DFT results

- isolated system of one neutral hydrogen atom and one neutral osmium atom, sign convention: + for a positive Os end, state: lowest found: scalar-relativistic r2SCAN μ at 1.3 Å separation 1.09 D